First-principles data

According to PBEsol on HSE06 geometries, Ca on Sn's site in rutile SnO2 (space group P42/mnm) (charge +1, spin 3/2, about Cs symmetry) (remark: the ground state is unsure; not a gapped ground state in this method) has a net spin on all the Ca atoms of -0.01 electrons, a net spin on all the O atoms of 3.08 electrons and a net spin on all the Sn atoms of -0.07 electrons.
At the PBEsol on HSE06 geometries level, the Ca-Ge pair (Ca<sub>Ga</sub>–Ge<sub>Ga</sub>) in wurtzite GaN (charge +1, spin 1/2, about C1 symmetry) shows a net spin on all the Ca atoms of 0.03 electrons, a net spin on all the Ga atoms of 0.00 electrons, a net spin on all the Ge atoms of 0.00 electrons and a net spin on all the N atoms of 0.97 electrons.
According to PBEsol on HSE06 geometries, the Ca-In pair (Ca<sub>Ga</sub>–In<sub>Ga</sub>) in β-Ga<sub>2</sub>O<sub>3</sub> (charge +1, spin 1, on the Ga site with 6 O at a mean 2.00 Å and the Ga site with 6 O at a mean 2.00 Å, about C1 symmetry) has a net spin on all the Ca atoms of -0.01 electrons, a net spin on all the Ga atoms of -0.03 electrons, a net spin on all the In atoms of 0.00 electrons and a net spin on all the O atoms of 2.03 electrons.